DFT results

- perovskite (SrZrO₃)_8 containing 6 substitutional Ca at Sr positions, 1 SQS cell, stress = 0: r²SCAN+rVV10 (remark: not checked against measurements) energy relative to 0.25 perovskite SrZrO3 + 0.75 perovskite CaZrO3 38.1 meV per formula unit